Simulation summary

Q: What does B3LYP give for Mg31GaGe16 (I-43m, no. 217)?
A: The mean atomic volume is 22.0 Å³ per atom.

Task: estimate the r2SCAN+rVV10 result for CaPb3Te4 (Cmmm).
Answer: shear modulus μ 26 GPa and elastic modulus 65 GPa

Task: estimate the DFT-r2SCAN result for the (10-14) surface of AgSn2P (R-3m).
Answer: WF 4.16 eV

Q: What does r2SCAN+rVV10 give for BaGe3 (P63/mmc, no. 194)?
A: The degree of elongation of the equilibrium particle shape is 1, the Wulff shape flatness is 1.35, the surface area fraction of the dominant form on the equilibrium crystal shape is 43 %, the ⟨γ⟩_Wulff is 0.586 J/m², the formation energy ΔEf for a 5 nm crystallite is -0.299 eV/atom and the sphericity of the equilibrium crystal shape is 0.95.

Q: What does DFT-r2SCAN give for Y2Zr2N3 (C2/m, no. 12)?
A: The formation energy from the elements is -1.67 eV/atom.

Q: What does the study of a defect (r2SCAN, against HSE06's band edges) give for a Cl_i center in ordered Ga0.75Al0.25P (I-42m, no. 121)?
A: The mid-gap defect formation energy in the most favourable chemical-potential limit is 4.35 eV and the midgap interstitial formation energy E_form relative to the elemental phase is 2.47 eV.

Task: estimate the DFT-r2SCAN result for the (10-12) surface of cinnabar-type HgSe (P3221).
Answer: surface energy σ 0.19 J/m²

Q: What does DFT-r2SCAN give for Ca3SbN (Pm-3m)?
A: The degree of elongation of the equilibrium particle shape is 1, the Wulff shape flatness is 1, the ⟨γ⟩_Wulff is 1.04 J/m², the formation energy ΔEf for a 5 nm crystallite is -1.117 eV/atom and the sphericity of the equilibrium crystal shape is 0.98.

Task: estimate the DFT-r2SCAN result for a Hg3Se2S(010) slab (Cc, no. 9) (remark: on the Hg2SeS side of (010), nearest to Hg and S).
Answer: dissociative adsorption barrier of gas-phase H2 (r2SCAN) 0.967 eV, r2SCAN dissociative adsorption energy of H2 (adjacent fragments) 0.19 eV and r²SCAN transition state energy for dissociative chemisorption of H2 0.97 eV

Q: What does DFT-r2SCAN give for LiAg14In (Amm2, no. 38)?
A: The mean atomic volume is 17.4 Å³ per atom.

Q: What does DFT-PBEsol give for LaPt5Ge3 (Cmcm, no. 63)?
A: The formation energy from the elements is -0.68 eV/atom.

Task: estimate the RPBE result for the (114) surface of Cu5S4 (I-42m).
Answer: surface energy σ 0.23 J/m²

Task: estimate the DFT-r2SCAN result for La6Co2Ag (Immm, no. 71).
Answer: computed energy band gap 0.00 eV

Task: estimate the the study of a defect (r2SCAN, against HSE06's band edges) result for a Mg_i center in forsterite (Mg2SiO4).
Answer: mid-gap defect formation energy in the most favourable chemical-potential limit 1.25 eV and midgap interstitial formation energy E_form relative to the elemental phase 0.13 eV

Task: estimate the DFT-r2SCAN result for an YMg2Ga4(110) slab (C2/c, no. 15) (remark: on (110), next to Ga, Mg and Y).
Answer: r2SCAN dissociative adsorption energy of H2 (adjacent fragments) -0.39 eV

Q: What does DFT-r2SCAN give for Li6Pt2Sn (R-3m, no. 166)?
A: The theoretical density is 6.90 g/cc, the E_hull (compound itself excluded from the hull) is 9 meV atom⁻¹, the atomization energy per atom is 3.20 eV/atom and the density of states at the Fermi level is 0.19 per eV per atom.

Q: What does DFT-r2SCAN give for a neutral V_Pb center in Ba2PbO4 (Pbam, no. 55)?
A: The M_tot(with vacancy) − M_tot(pristine) is 0.00 μ_B.

Task: estimate the r2SCAN+rVV10 result for Ho2SiI2 (R-3m, no. 166).
Answer: shear modulus μ 18 GPa and elastic modulus 44 GPa

Task: estimate the DFT-r2SCAN result for Fe2Ga3 (I4/mmm).
Answer: average energy of a set of vacancies 0.31 eV

Task: estimate the DFT-r2SCAN result for a NdNi2Sb2(105) slab (I4/mmm, no. 139) (nonmagnetic calculation).
Answer: surface energy σ 0.63 J/m²

Q: What does DFT-r2SCAN give for AcNiIn (C2/m, no. 12)?
A: The mean atomic volume is 25.0 Å³ per atom.

Q: What does DFT-r2SCAN give for a SrScPt(001) slab (P4/nmm, no. 129)?
A: The WF is 2.26 eV.

Task: estimate the DFT-r2SCAN result for clinopyroxene ZnSiO3 (C2/c, no. 15).
Answer: ε_STH − ε_VBM 1.96 eV and self-trapped hole (STH) binding energy 0.601 eV

Q: What does r2SCAN+rVV10 give for AgMg2InS4 (Cm)?
A: The net spin moment is 0.00 μ_B/atom.

Task: estimate the DFT-HSE06 result for CaPbBi4Nb4O18 (Cm).
Answer: computed min. direct gap 4.04 eV, bandgap calculated with spin–orbit coupling (SOC) 3.27 eV, theoretical density 7.45 g/cc and E_hull (compound itself excluded from the hull) -2 meV atom⁻¹

Q: What does r2SCAN, against HSE06's band edges give for a Mg_Hf center in monoclinic HfO2?
A: The depth of the deepest CTL from the closest band edge is 1.31 eV, the defect luminescence band maximum is 3.10 eV and the classical capture barrier is 1.89 eV.

Task: estimate the DFT-r2SCAN result for orthorhombic Fe2Mo3O12.
Answer: largest atom-resolved magnetic moment 3.91 μ_B, saturation magnetic polarisation Js 0.00 T and E(lowest non-FM order) − E(FM) -14 meV per magnetic atom
As measured, Fe2Mo3O12 (P21/c) has an ordered moment of 4.34 μB (for Fe, neutron diffraction).

Q: What does DFT-r2SCAN give for La2Ni3Ge (R-3m)?
A: The theoretical density is 8.38 g/cc, the E_hull (compound itself excluded from the hull) is 155 meV atom⁻¹, the atomization energy per atom is 4.65 eV/atom and the density of states at the Fermi level is 0.81 per eV per atom.

Task: estimate the DFT-r2SCAN result for the (-111) surface of La12Ga20O47S (P1) (remark: may be polar).
Answer: surface energy σ 1.62 J/m²

Q: What does DFT-r2SCAN give for AuAsSe (Pnma, no. 62)?
A: The net spin moment is 0.00 μ_B/atom.

Task: estimate the r2SCAN+rVV10 result for Hg4MnTe4S (I-4).
Answer: B0 46 GPa

Q: What does DFT-r2SCAN give for spinel CdAl2O4 (Fd-3m, no. 227)?
A: The theoretical density is 5.21 g/cc, the E_hull (compound itself excluded from the hull) is 28 meV atom⁻¹ and the atomization energy per atom is 5.50 eV/atom.